DFT results

Crystal  Symmetry  Case  Functional  Calculated smallest direct gap [eV]
ordered GeSe0.5Te0.5  No. 8  under uniaxial strain of -0.75% in the [010] direction  HSE06@PBE  0.977